Computed values

crystal  space group  theory  remark  result
spinel ZnSc2S4  -  optB86b-vdW  -  ΔHf -1.70 eV atom⁻¹
Fe2As  P4/nmm, no. 129  PBE+D3  in its own antiferromagnetic order  magnetic moment 0.00 μB/atom